DFT results

orthorhombic Cd3ZnTe2Se2 (Amm2, No. 38)
functional: PET-OMAD-S+D3(BJ) (machine-learned potential)
S-wave velocity of the polycrystalline material: 1.599 km s⁻¹
elastic-constant Debye temperature TD: 175.6 K

orthorhombic CuPdSn8 (C222, No. 21)
functional: PET-OMat-S (machine-learned potential)
S-wave velocity of the polycrystalline material: 1.445 km s⁻¹
elastic-constant Debye temperature TD: 165.4 K

monoclinic Ag2Al2Se3S (C2, No. 5)
functional: MACE-MPA-0 (machine-learned potential)
S-wave velocity of the polycrystalline material: 1.897 km s⁻¹
elastic-constant Debye temperature TD: 218.9 K

orthorhombic CdAl2 (Immm, No. 71)
functional: PBEsol
S-wave velocity of the polycrystalline material: 1.742 km s⁻¹
elastic-constant Debye temperature TD: 222.7 K

tetragonal K5SrCaP3 (I-4m2, No. 119)
functional: PBE
S-wave velocity of the polycrystalline material: 2.463 km s⁻¹
elastic-constant Debye temperature TD: 253.3 K

tetragonal Ba2ScGaO4F2 (I4/mmm, No. 139)
functional: SevenNet-l3i5 (machine-learned potential)
S-wave velocity of the polycrystalline material: 3.410 km s⁻¹
elastic-constant Debye temperature TD: 466.6 K

tetragonal Sr2ScVO6 (I4/m, No. 87)
functional: PBEsol
remark: doubtful
S-wave velocity of the polycrystalline material: 3.714 km s⁻¹
elastic-constant Debye temperature TD: 539.5 K

orthorhombic Y3Sb2P (Immm, No. 71)
functional: MACE-MPA-0 (machine-learned potential)
S-wave velocity of the polycrystalline material: 2.783 km s⁻¹
elastic-constant Debye temperature TD: 304.6 K